Computed values

RPBE ΔSCF on r2SCAN+rVV10 geometries run on Ru(0001), with a quarter layer of O in hcp hollows (2×2), C atom (bonded to 3 H and Si; one of 3 alike) of intact adsorbed SiMe3Cl, coverage 0.99 per nm² (remark: its lab check passed, but had no case like this; at best metastable, as a reacted form is lower; the hole is probably overscreened in this small cell) finished: C 1s binding energy (referenced to the Fermi level, calibrated to one measured line) = 284.49 eV